Q: What does RPBE on rescaled r2SCAN geometries give for a free-standing [110] NW (diameter 0.44 nm) of cubic rhodium silicide (P2₁3, cubic) (8 atoms per unit cell, composition Rh₄Si₄, T = 300 K, transport along the wire axis) (remark: not checked against measurements; partly reconstructed from the ideal cut; run without spin, though it may be magnetic)?
A: The conductivity relative to bulk at the same constant relaxation time is 10.1.